[DD-PBE0 on HSE06 geometries] bixbyite indium sesquioxide, interstitial H atom complexed with C on the O site, charge 0, spin 1/2, about C1 symmetry, nucleus: In with 5 O at 2.15 to 2.26 Å, 1 C at 2.16 Å and 1 H at 2.41 Å, 2.16 Å from the atom with the most spin (remark: this charge is never the stable one): quadrupole coupling eQVzz/h of ¹¹⁵In = -309 MHz, net spin on the atom (in its Voronoi cell) = 0.010 electrons